DFT results

At the r2SCAN+rVV10 level, the (10-10) surface of Mg(OH)Br in P63mc shows a surface energy of 0.25 J m⁻².

At the DFT-r2SCAN level, K$_{3}$SrSi$_{8}$ in #164 shows a theoretical density of 2.39 g/cm3, an E$_{coh}$ of 3.56 eV/atom and a density of states at the Fermi level of 0.321 per eV per atom.

According to DFT-r2SCAN, DyMnB$_{4}$ in #55 has an E$_{form}$ of -0.68 eV/atom.

According to DFT-HSE06, Ag$_{3}$TaSe$_{2}$S$_{2}$ in #31 has a frequency of the highest optical mode at Γ calculated with the HSE06 hybrid functional, neglecting LO–TO splitting of 411 1/cm, a band strength A of the most intense infrared absorption with the HSE06 hybrid functional of 657 km/mol per formula unit, a HSE06 total integrated infrared absorption intensity per unit volume of 8.19 km/mol per Å³, a HSE06 intensity of the strongest IR band as a share of the total IR intensity of 39 % and a position of the strongest IR peak (HSE06) of 379 1/cm.

According to r2SCAN+U, AlCr$_{12}$Rh$_{7}$O$_{48}$ in #146 has a bulk modulus B of 33 GPa.

According to DFT-r2SCAN, YScTe$_{2}$Se$_{2}$ in #14 has an E$_{form}$ of -1.52 eV/atom.

According to DFT-HSE06, nitrosonium hexafluorophosphate in #1 has a theoretical smallest direct band-gap energy E$_{g}$,dir of 4.95 eV.

At the r2SCAN+U level, ZnFeO$_{2}$ in #115 shows a shear modulus of 27 GPa and a Young's modulus (Y) of 76 GPa.